First-principles data

| crystal | system | method | mean N–Si distance over 3 neighbors of the defect N atom in a 64-site cell with one k-point [Å] |
|---|---|---|---|
| Si | nitrogen–zinc defect pair (N_Si–Zn_Si), charge state -1, C_3v symmetry | RPBE at r2SCAN's lattice | 1.885 |